First-principles data

crystal & symmetry & case & functional & remark & result \\
\hline
Pb2TiSnO6 & Fm-3m & +2% uniaxial strain along [110] & PBEsol & - & calculated smallest direct gap 2.503 eV \\
GeSi₂O₆ & C222, No. 21 & -1.6% equibiaxial strain in (001) & PET-MAD-S 1.6 (machine-learned potential) & - & volume 14.3 Å³/atom \\
Cs₄MgAs₂Cl₁₂ & R-3m, No. 166 & +1% (10-10) biaxial strain, out-of-plane dimension fixed & PBEsol & doubtful & mean electron mass 0.55 m_e \\
ordered InAs₀.₅Sb₀.₅ & P3m1, No. 156 & - & PBEsol & without LO-TO splitting & top optical phonon 203 cm-1 \\